Simulation summary

According to r2SCAN, niobium arsenide (I4$_{1}$md) has a density of 7.933 g/cm³, a mean distance to the nearest neighbour of 2.623 Å, a lattice constant a of 3.457 Å, a lattice constant c of 11.76 Å and a mean distance from the Nb site to its 6 nearest neighbours of 2.627 Å. In experiments on it, the density is 7.93 g/cm³ (tetragonal) and a = 3.452, c = 11.68 Å (NbAs type).

According to HSE06, Cs$_{2}$Rb$_{2}$HgSb$_{2}$ (R$\bar{3}$m) (keeping the Cs$_{2}$K$_{2}$HgSb$_{2}$ lattice) has a theoretical band gap of 1.3 eV.

At the GW (G0W0@r2SCAN) level, phosphorus trifluoride (Ama2) shows a theoretical band gap of 10.3 eV.

According to SevenNet-l3i5 (machine-learned potential), UAsSe (I4/mmm) has an elastic constant C44 of 43.58 GPa, a Poisson's ratio (Hill average) of 0.276, a longitudinal speed of sound in a polycrystal of 3.821 km/s, a transverse speed of sound in a polycrystal of 2.126 km/s and an elastic Debye temperature of 251.7 K.